Calculated properties

Cu2GeS3 (Imm2) by r2SCAN+D3(BJ) → density of states within about 0.4 eV of the Fermi energy 0.098 states/eV per atom
Ca2RuIrSn4 (Amm2) by DFT-LDA → density of states within about 0.4 eV of the Fermi energy 0.478 states/eV per atom
Zr2MoAu (P4/mmm), neutral Mo-on-Zr antisite defect, 32-atom supercell by HSE06 hybrid DFT → density of states within about 0.4 eV of the Fermi energy 0.621 states/eV per atom
NbSe4 (C2/c), Ta-for-Nb substitution, 1 out of 6 by r2SCAN meta-GGA (remark: doubtful: the cells may differ in a second way, such as a distortion that only some of them made, so their differences needn't come from the stated change) → density of states within about 0.4 eV of the Fermi energy 0.208 states/eV per atom
MgScPt4Si2 (Amm2), Au-for-Pt substitution (site 2 of 2), 1 out of 12 by MS0 → density of states within about 0.4 eV of the Fermi energy 0.271 states/eV per atom
ZnMn2Te4 (I41/amd) by r2SCAN meta-GGA → density of states within about 0.4 eV of the Fermi energy 0.360 states/eV per atom, spin polarization ratio near the Fermi energy 89.55 %, largest single-site spin moment (m_max) 4.216 μB
SnPtS3Te (P3m1) by r2SCAN+rVV10 → density of states within about 0.4 eV of the Fermi energy 0.237 states/eV per atom
Zr2Ta2MoC5 (Cm) by r2SCAN meta-GGA → density of states within about 0.4 eV of the Fermi energy 0.289 states/eV per atom
Ti6ZnBi (P-6m2), Pb-for-Bi substitution, 1 out of 6 by N12 (remark: doubtful: the average over energy may be far from the value at the Fermi level itself, and can even change the other way) → density of states within about 0.4 eV of the Fermi energy 1.305 states/eV per atom
φ-AgIn2 (I4/mcm) by HSE06 hybrid DFT (remark: doubtful) → density of states within about 0.4 eV of the Fermi energy 0.318 states/eV per atom
HfW2MoSi7As (Cmmm), far pair by r2SCAN-L → density of states within about 0.4 eV of the Fermi energy 0.276 states/eV per atom
Ca4Ir (I41/amd) by DFT (PBEsol) → density of states within about 0.4 eV of the Fermi energy 0.587 states/eV per atom, polycrystalline shear modulus in the Voigt-Reuss-Hill approximation 18.20 GPa, Hill Young's modulus EH 45.42 GPa, C11 67.40 GPa, C12 14.05 GPa, C13 18.59 GPa
6R-tantalum disulphide, Ce-for-Ta substitution (site 2 of 2), 1 out of 8 by LDA+SOC → density of states within about 0.4 eV of the Fermi energy 0.572 states/eV per atom
PtPd8As2 (C2/m) by r2SCAN meta-GGA → density of states within about 0.4 eV of the Fermi energy 0.637 states/eV per atom
Ti6AlInO2 (Amm2) by DFT (PBEsol) → density of states within about 0.4 eV of the Fermi energy 0.645 states/eV per atom, enthalpy of mixing ΔH_mix from the Cmcm end members Ti3InO and Ti3AlO 3.227 meV/atom
Mg2HfPd9 (P4/mmm), In-for-Mg substitution, 1 out of 4 by HSE06 hybrid DFT → density of states within about 0.4 eV of the Fermi energy 0.490 states/eV per atom